Calculated properties

Q: What does hybrid DFT (HSE06) give for interstitial F next to interstitial H in monoclinic HfO2 (P21/c) (charge +1, spin 1/2, about C1 symmetry, nucleus: Hf with 7 O at 2.05 to 2.24 Å, 3.06 Å from the atom with the most spin) (remark: the isotropic part lacks core polarization)?
A: The isotropic component of the ¹⁷⁷Hf hyperfine tensor is -6.41 MHz and the b(¹⁷⁷Hf) in A∥ = a + 2b is -0.19 MHz.

Q: What does hybrid DFT (HSE06) give for the H–vacancy complex (H_i–V_O) in hafnon (hafnium orthosilicate) (charge 0, spin 1/2, about Cs symmetry, nucleus: Hf with 7 O at 2.12 to 2.25 Å, with the most spin) (remark: hardly checked against measurements for such a metal; this charge is never the stable one; the orbital term is left out, and may be large; the isotropic part lacks core polarization)?
A: The isotropic component of the ¹⁷⁷Hf hyperfine tensor is 66.0 MHz and the b(¹⁷⁷Hf) in A∥ = a + 2b is 9.85 MHz.

Task: estimate the DD-PBE0 on HSE06 geometries result for a missing O atom (V_O) in HfZrO4 (hafnium zirconate) (Pc) (polar orthorhombic phase, Hf and Zr in alternate (001) planes, charge +1, spin 1/2, on the O site with 1 Hf and 2 Zr at a mean 2.11 Å, about C1 symmetry, nucleus: Hf with 7 O at 2.04 to 2.27 Å, 6.48 Å from the atom with the most spin) (remark: the isotropic part lacks core polarization).
Answer: isotropic component of the ¹⁷⁷Hf hyperfine tensor 15.4 MHz and b(¹⁷⁷Hf) in A∥ = a + 2b 0.49 MHz